an isolated Ti adatom at a close-packed step edge of Pt(100) was studied in transition-state theory on RPBE with r2SCAN+rVV10's prefactor (remark: the same calculation in r2SCAN+rVV10 missed its lab check on barriers; the adatom is metastable, as it's lower once it enters or rearranges the surface), where its hop frequency per pathway on the terrace at 25 °C equals 5.4e-10 s⁻¹, its hop frequency per pathway on the terrace at 100 °C equals 1.3e-05 s⁻¹, its hop frequency per pathway on the terrace at 250 °C equals 1.4 s⁻¹ and its hop frequency per pathway on the terrace at 400 °C equals 820 s⁻¹.
a single Al adatom at a square-microfacet (A-type) step on the Zr(0001) surface was studied in transition-state theory on PBEsol (remark: the same calculation in r2SCAN+rVV10 missed its lab check on barriers; only a scale, as the barrier is under 3 kT), where its hop frequency per pathway on the terrace at 25 °C equals 2.5e+11 s⁻¹, its hop frequency per pathway on the terrace at 100 °C equals 4.3e+11 s⁻¹, its hop frequency per pathway on the terrace at 250 °C equals 8e+11 s⁻¹ and its hop frequency per pathway on the terrace at 400 °C equals 1.1e+12 s⁻¹.
a single Al atom adsorbed at the B step edge (triangular microfacet) of Hf(0001) was studied in transition-state theory on RPBE with PBEsol's prefactor (remark: the same calculation in r2SCAN+rVV10 missed its lab check on barriers), where its hop frequency per pathway on the terrace at 25 °C equals 7.3e+07 s⁻¹, its hop frequency per pathway on the terrace at 100 °C equals 6.9e+08 s⁻¹, its hop frequency per pathway on the terrace at 250 °C equals 8.9e+09 s⁻¹ and its hop frequency per pathway on the terrace at 400 °C equals 3.7e+10 s⁻¹.
an isolated Ti adatom at a close-packed step edge of Ir(100) was studied in transition-state theory on r2SCAN+rVV10 (remark: this method missed its lab check on barriers), where its hop frequency per pathway on the terrace at 25 °C equals 0.00012 s⁻¹, its hop frequency per pathway on the terrace at 100 °C equals 0.25 s⁻¹, its hop frequency per pathway on the terrace at 250 °C equals 1500 s⁻¹ and its hop frequency per pathway on the terrace at 400 °C equals 180000 s⁻¹.
Within transition-state theory on r2SCAN+rVV10 with PBEsol's prefactor, a single Hf adatom at a close-packed step of Nb(110) (remark: this method missed its lab check on barriers; the program warned about an electronic state; the slab's magnetism may be an artefact) is found to have a hop frequency per pathway on the terrace at 25 °C of 2e+08 s⁻¹, a hop frequency per pathway on the terrace at 100 °C of 1.1e+09 s⁻¹, a hop frequency per pathway on the terrace at 250 °C of 7.8e+09 s⁻¹ and a hop frequency per pathway on the terrace at 400 °C of 2.3e+10 s⁻¹.
an isolated Hf adatom at a close-packed step edge of Mo(110) was studied in transition-state theory on RPBE with r2SCAN+rVV10's prefactor (remark: the same calculation in r2SCAN+rVV10 missed its lab check on barriers), where its hop frequency per pathway on the terrace at 25 °C equals 4.5e+06 s⁻¹, its hop frequency per pathway on the terrace at 100 °C equals 5.5e+07 s⁻¹, its hop frequency per pathway on the terrace at 250 °C equals 9.8e+08 s⁻¹ and its hop frequency per pathway on the terrace at 400 °C equals 4.8e+09 s⁻¹.
a single Cr atom adsorbed at the B step edge (triangular microfacet) of Cu(111) was studied in transition-state theory on r2SCAN+rVV10 (remark: this method missed its lab check on barriers; only a scale, as the barrier is under 3 kT), where its hop frequency per pathway on the terrace at 25 °C equals 6.8e+11 s⁻¹, its hop frequency per pathway on the terrace at 100 °C equals 8.1e+11 s⁻¹, its hop frequency per pathway on the terrace at 250 °C equals 9.7e+11 s⁻¹ and its hop frequency per pathway on the terrace at 400 °C equals 1.1e+12 s⁻¹.
a single Zr atom adsorbed at the B step edge (triangular microfacet) of Al(111) was studied in transition-state theory on PBEsol with r2SCAN+rVV10's prefactor (remark: the same calculation in r2SCAN+rVV10 missed its lab check on barriers; the search for paths was incomplete; a lower site may have been missed; the adatom is metastable, as it's lower once it enters or rearranges the surface; a saddle lies slightly off the traced path; the prefactor is assumed, and may be tenfold off), where its hop frequency per pathway on the terrace at 25 °C equals 1.2e+08 s⁻¹, its hop frequency per pathway on the terrace at 100 °C equals 8.5e+08 s⁻¹, its hop frequency per pathway on the terrace at 250 °C equals 7.9e+09 s⁻¹ and its hop frequency per pathway on the terrace at 400 °C equals 2.7e+10 s⁻¹.
Within transition-state theory on r2SCAN+rVV10, a single Au adatom at a square-microfacet (A-type) step on the Os(0001) surface (remark: this method missed its lab check on barriers) is found to have a hop frequency per pathway on the terrace at 25 °C of 3.4e+09 s⁻¹, a hop frequency per pathway on the terrace at 100 °C of 1.1e+10 s⁻¹ and a hop frequency per pathway on the terrace at 250 °C of 3.9e+10 s⁻¹.
a single Cr adatom at a square-microfacet (A-type) step on the Rh(111) surface was studied in transition-state theory on r2SCAN+rVV10 with PBEsol's prefactor (remark: this method missed its lab check on barriers; the slab's magnetism may be an artefact; only a scale, as the barrier is under 3 kT), where its hop frequency per pathway on the terrace at 250 °C equals 3.3e+11 s⁻¹ and its hop frequency per pathway on the terrace at 400 °C equals 5.4e+11 s⁻¹.
Within transition-state theory on RPBE with r2SCAN+rVV10's prefactor, a single Cu adatom at a square-microfacet (A-type) step on the Au(111) surface (remark: the same calculation in r2SCAN+rVV10 missed its lab check on barriers) is found to have a hop frequency per pathway on the terrace at 25 °C of 3.5e+10 s⁻¹ and a hop frequency per pathway on the terrace at 100 °C of 8.2e+10 s⁻¹.
Within transition-state theory on r2SCAN+rVV10, a single Mn adatom at a square-microfacet (A-type) step on the Zn(0001) surface (remark: this method missed its lab check on barriers; the adatom is metastable, as it's lower once it enters or rearranges the surface; the prefactor is assumed, and may be tenfold off; only a scale, as the barrier is under 3 kT) is found to have a hop frequency per pathway on the terrace at 100 °C of 2.2e+11 s⁻¹, a hop frequency per pathway on the terrace at 250 °C of 4.5e+11 s⁻¹ and a hop frequency per pathway on the terrace at 400 °C of 6.7e+11 s⁻¹.
Within transition-state theory on PBEsol, an isolated Pd adatom at a close-packed step edge of Ta(110) (remark: the same calculation in r2SCAN+rVV10 missed its lab check on barriers) is found to have a hop frequency per pathway on the terrace at 25 °C of 650 s⁻¹, a hop frequency per pathway on the terrace at 100 °C of 50000 s⁻¹, a hop frequency per pathway on the terrace at 250 °C of 6.9e+06 s⁻¹ and a hop frequency per pathway on the terrace at 400 °C of 1.1e+08 s⁻¹.
a single Sb atom adsorbed at the B step edge (triangular microfacet) of Ti(0001) was studied in transition-state theory on r2SCAN+rVV10 with PBEsol's prefactor (remark: this method missed its lab check on barriers), where its hop frequency per pathway on the terrace at 25 °C equals 2.4e+10 s⁻¹ and its hop frequency per pathway on the terrace at 100 °C equals 5.8e+10 s⁻¹.
an isolated Nb adatom at a close-packed step edge of V(110) was studied in transition-state theory on PBEsol (remark: the same calculation in r2SCAN+rVV10 missed its lab check on barriers; only a scale, as the barrier is under 3 kT), where its hop frequency per pathway on the terrace at 400 °C equals 1.8e+11 s⁻¹.
Within transition-state theory on RPBE with r2SCAN+rVV10's prefactor, a single Zr adatom at a square-microfacet (A-type) step on the Ag(111) surface (remark: the same calculation in r2SCAN+rVV10 missed its lab check on barriers; the adatom is metastable, as it's lower once it enters or rearranges the surface; functionals disagree on its spin; only a scale, as the barrier is under 3 kT) is found to have a hop frequency per pathway on the terrace at 25 °C of 2.7e+11 s⁻¹, a hop frequency per pathway on the terrace at 100 °C of 3.9e+11 s⁻¹, a hop frequency per pathway on the terrace at 250 °C of 5.7e+11 s⁻¹ and a hop frequency per pathway on the terrace at 400 °C of 7.1e+11 s⁻¹.